Computed values

| Crystal | Space group | Case | Method | Remark | Result |
|---|---|---|---|---|---|
| β-Si3N4(0001) surface with 6.0 NH2/nm² and 6.0 NH/nm² | - | reaction N-MoF5* + NH3 + NH3 → N-MoF4(NH2)* + NH3·HF (co-reactant's ligand exchange; following N-H* + MoF6 → N-MoF5* + HF; the grafted Mo is bonded to one N of the surface; one surface proton has also moved), surface cell area 1.50 nm² | transition-state theory on ωB97M-V//r2SCAN+rVV10 | r2SCAN+rVV10 missed its lab check on barriers; the products lie above the transition state; the relay never takes the proton | log10 of the rate constant of crossing the barrier in s⁻¹ (from the adsorbed state, 100 °C) 1.7; log10 of the rate constant of crossing the barrier in s⁻¹ (from the adsorbed state, 200 °C) 3.8; log10 of the rate constant of crossing the barrier in s⁻¹ (from the adsorbed state, 300 °C) 5.2; log10 of the rate constant of crossing the barrier in s⁻¹ (from the adsorbed state, 400 °C) 6.1 |
| HfSiO4 | I41/amd | substitutional Al on the Si site (Al_Si) | HSE | not checked against measurements | zero phonon line (electron capture at charge 0) 6.52 eV; relaxation energy (electron capture at charge 0) 1.34 eV; mean phonon energy (electron capture at charge 0) 61 meV; lower bound on the Huang Rhys factor (electron capture at charge 0) 22.0; classical barrier to nonradiative capture (electron capture at charge 0) 5.02 eV; emission peak if radiative (electron capture at charge 0) 5.18 eV |
| a-InGaZnO4 at a low density of 5.24 g/cm³ | - | O atom (of a hydroxyl; neighbours In at 2.11 Å (which has 4 O), In at 2.13 Å (5 O); H at 0.964 Å; 0.96 Å from the defect) at an O vacancy holding two H (charge +2; as one H on metal and a hydroxyl; the missing O was bonded to 2 In and 2 Zn; nearest metals In at 2.0 Å, In at 2.2 Å, Zn at 2.2 Å, Zn at 2.3 Å and Ga at 3.4 Å) | r²SCAN | such values missed their lab check; a learned potential made the glass | quadrupole coupling C_Q of ¹⁷O -6.92 MHz; field-gradient asymmetry η 0.41 |
| bare Ru(0001) | - | reaction CoCp2 → Co(C5H5)* + C5H5* (CoCp2 = bis(cyclopentadienyl)cobalt), 1.01 nm² cell, gas at 10 Pa | transition-state theory on rev-vdW-DF2//r2SCAN+rVV10 | this method missed its lab check on sticking probabilities; a higher saddle may lie on the way; an unconfirmed saddle; with estimated vibrations | log10 of the rate constant of the reaction from the adsorbed state in s⁻¹ (250 °C) 5.8 |